Simulation summary

a-InGaZnO4 obtained at a quenching rate of 3 K ps⁻¹, In atom (bonded to 6 O; 3.77 Å from the defect) at interstitial H (charge +1; as a hydroxyl; nearest metals Zn at 2.4 Å, In at 2.6 Å, In at 2.7 Å, Zn at 2.9 Å and Zn at 3.0 Å) | LAK on r2SCAN geometries (remark: such values missed their lab check, which had only other elements; a learned potential made the glass) | quadrupole coupling C_Q of ¹¹⁵In: -138 MHz